Computed values

Y3IrZn2Al3 (P-62m) | PET-OMat-S (machine-learned potential) | single-crystal elastic constant C44: 57.25 GPa | Poisson's ratio νH in the Hill approximation: 0.292 | longitudinal sound velocity vl (polycrystalline): 4.655 km/s | transverse sound velocity vt of the polycrystalline aggregate: 2.523 km/s | elastic Debye temperature θD: 308.1 K
TaTiMoP3 (R3) | PET-OMAD-S (machine-learned potential) | single-crystal elastic constant C44: 187.7 GPa | Poisson's ratio νH in the Hill approximation: 0.238 | longitudinal sound velocity vl (polycrystalline): 6.607 km/s | transverse sound velocity vt of the polycrystalline aggregate: 3.875 km/s | elastic Debye temperature θD: 521.1 K
YCaS₂ (P4/mmm) | PET-MAD-S 1.6 (machine-learned potential) | single-crystal elastic constant C44: 24.23 GPa | Poisson's ratio νH in the Hill approximation: 0.278 | longitudinal sound velocity vl (polycrystalline): 5.905 km/s | transverse sound velocity vt of the polycrystalline aggregate: 3.276 km/s | elastic Debye temperature θD: 388.0 K
VSiSb (P4/nmm) | PET-MAD-S 1.6 (machine-learned potential) | single-crystal elastic constant C44: 115.2 GPa | Poisson's ratio νH in the Hill approximation: 0.200 | longitudinal sound velocity vl (polycrystalline): 6.371 km/s | transverse sound velocity vt of the polycrystalline aggregate: 3.900 km/s | elastic Debye temperature θD: 504.8 K
LiBaAs (P63/mmc) | PET-OMat-S (machine-learned potential) | single-crystal elastic constant C44: 28.46 GPa | Poisson's ratio νH in the Hill approximation: 0.203 | longitudinal sound velocity vl (polycrystalline): 4.021 km/s | transverse sound velocity vt of the polycrystalline aggregate: 2.455 km/s | elastic Debye temperature θD: 266.9 K
Zn3WN4 (I-42m) | PET-OMAD-S (machine-learned potential) | single-crystal elastic constant C44: 78.31 GPa | Poisson's ratio νH in the Hill approximation: 0.326 | longitudinal sound velocity vl (polycrystalline): 5.630 km/s | transverse sound velocity vt of the polycrystalline aggregate: 2.863 km/s | elastic Debye temperature θD: 416.8 K
Ru₃ZrSi₂ (P6/mmm) | PET-OMat-S (machine-learned potential) | single-crystal elastic constant C44: 106.2 GPa | Poisson's ratio νH in the Hill approximation: 0.304 | longitudinal sound velocity vl (polycrystalline): 6.329 km/s | transverse sound velocity vt of the polycrystalline aggregate: 3.359 km/s | elastic Debye temperature θD: 447.9 K
CuAgHf₂ (P4/mmm) | PET-OMAD-S (machine-learned potential) | single-crystal elastic constant C44: 58.65 GPa | Poisson's ratio νH in the Hill approximation: 0.382 | longitudinal sound velocity vl (polycrystalline): 3.544 km/s | transverse sound velocity vt of the polycrystalline aggregate: 1.547 km/s | elastic Debye temperature θD: 200.4 K
ScCu3In2O6 (P-3m1) | PET-MAD-S 1.6 (machine-learned potential) | single-crystal elastic constant C44: 20.51 GPa | Poisson's ratio νH in the Hill approximation: 0.363 | longitudinal sound velocity vl (polycrystalline): 5.783 km/s | transverse sound velocity vt of the polycrystalline aggregate: 2.679 km/s | elastic Debye temperature θD: 378.9 K
Ga₃B₄P₇ (R3m) | PBEsol | single-crystal elastic constant C44: 71.26 GPa | Poisson's ratio νH in the Hill approximation: 0.220 | HV (empirical estimate): 12.06 GPa | longitudinal sound velocity vl (polycrystalline): 7.737 km/s | transverse sound velocity vt of the polycrystalline aggregate: 4.635 km/s | elastic Debye temperature θD: 619.5 K
Mo₈Ta (I4/mmm) | MACE-MPA-0 (machine-learned potential) | single-crystal elastic constant C44: 84.40 GPa | Poisson's ratio νH in the Hill approximation: 0.343 | longitudinal sound velocity vl (polycrystalline): 6.480 km/s | transverse sound velocity vt of the polycrystalline aggregate: 3.168 km/s | elastic Debye temperature θD: 420.8 K
delta1-molybdenum mononitride | PET-OMAD-S (machine-learned potential) | single-crystal elastic constant C44: 97.25 GPa | Poisson's ratio νH in the Hill approximation: 0.336 | longitudinal sound velocity vl (polycrystalline): 7.264 km/s | transverse sound velocity vt of the polycrystalline aggregate: 3.612 km/s | elastic Debye temperature θD: 562.1 K
In₂Zn₂CdO₆ (R3m) | MACE-MPA-0 (machine-learned potential) | single-crystal elastic constant C44: 35.01 GPa | Poisson's ratio νH in the Hill approximation: 0.363 | longitudinal sound velocity vl (polycrystalline): 5.334 km/s | transverse sound velocity vt of the polycrystalline aggregate: 2.475 km/s | elastic Debye temperature θD: 344.1 K
Cd₅SSe₄ (R3m) | PET-OMAD-S (machine-learned potential) | single-crystal elastic constant C44: 12.69 GPa | Poisson's ratio νH in the Hill approximation: 0.371 | longitudinal sound velocity vl (polycrystalline): 3.624 km/s | transverse sound velocity vt of the polycrystalline aggregate: 1.640 km/s | elastic Debye temperature θD: 182.5 K
ScSI (R-3m) | PET-OMAD-S+D3(BJ) (machine-learned potential) | single-crystal elastic constant C44: 15.96 GPa | Poisson's ratio νH in the Hill approximation: 0.335
PtMnBr₆ (R-3) | PET-OMat-S (machine-learned potential) (remark: not the ground state) | single-crystal elastic constant C44: 18.05 GPa | Poisson's ratio νH in the Hill approximation: 0.272 | longitudinal sound velocity vl (polycrystalline): 2.952 km/s | transverse sound velocity vt of the polycrystalline aggregate: 1.651 km/s | elastic Debye temperature θD: 181.4 K
NaCa2SbO (P4/mmm) | PET-OMAD-S+D3(BJ) (machine-learned potential) | single-crystal elastic constant C44: 48.29 GPa | Poisson's ratio νH in the Hill approximation: 0.181 | longitudinal sound velocity vl (polycrystalline): 5.568 km/s | transverse sound velocity vt of the polycrystalline aggregate: 3.476 km/s | elastic Debye temperature θD: 422.1 K
TiCuAl2 (P4mm) | PET-OMat-S (machine-learned potential) | single-crystal elastic constant C44: 95.73 GPa | Poisson's ratio νH in the Hill approximation: 0.308 | longitudinal sound velocity vl (polycrystalline): 6.203 km/s | transverse sound velocity vt of the polycrystalline aggregate: 3.267 km/s | elastic Debye temperature θD: 441.0 K
HgCuAgSiTe₄ (I-4) | PET-OMat-S (machine-learned potential) | single-crystal elastic constant C44: 24.01 GPa | Poisson's ratio νH in the Hill approximation: 0.329 | longitudinal sound velocity vl (polycrystalline): 3.221 km/s | transverse sound velocity vt of the polycrystalline aggregate: 1.625 km/s | elastic Debye temperature θD: 173.5 K
IrIn2 (P-62m) | PET-MAD-S 1.6 (machine-learned potential) | single-crystal elastic constant C44: 54.15 GPa | Poisson's ratio νH in the Hill approximation: 0.376 | longitudinal sound velocity vl (polycrystalline): 3.296 km/s | transverse sound velocity vt of the polycrystalline aggregate: 1.472 km/s | elastic Debye temperature θD: 184.2 K
FePt2Hg (P4/mmm) | PET-OMat-S (machine-learned potential) | single-crystal elastic constant C44: 33.65 GPa | Poisson's ratio νH in the Hill approximation: 0.378 | longitudinal sound velocity vl (polycrystalline): 3.453 km/s | transverse sound velocity vt of the polycrystalline aggregate: 1.531 km/s | elastic Debye temperature θD: 203.5 K
Mg2HgZn2Se5 (R3m) | PET-OMat-S+D3(BJ) (machine-learned potential) | single-crystal elastic constant C44: 13.82 GPa | Poisson's ratio νH in the Hill approximation: 0.355 | longitudinal sound velocity vl (polycrystalline): 3.856 km/s | transverse sound velocity vt of the polycrystalline aggregate: 1.829 km/s | elastic Debye temperature θD: 208.8 K
Zn₄CdS₄Te (R3m) | PET-MAD-S 1.6 (machine-learned potential) | single-crystal elastic constant C44: 22.77 GPa | Poisson's ratio νH in the Hill approximation: 0.315 | longitudinal sound velocity vl (polycrystalline): 4.618 km/s | transverse sound velocity vt of the polycrystalline aggregate: 2.398 km/s | elastic Debye temperature θD: 283.5 K
LaTiSiGe2 (I-4m2) | PET-OMat-S (machine-learned potential) | single-crystal elastic constant C44: 53.63 GPa | Poisson's ratio νH in the Hill approximation: 0.262 | longitudinal sound velocity vl (polycrystalline): 4.950 km/s | transverse sound velocity vt of the polycrystalline aggregate: 2.811 km/s | elastic Debye temperature θD: 342.4 K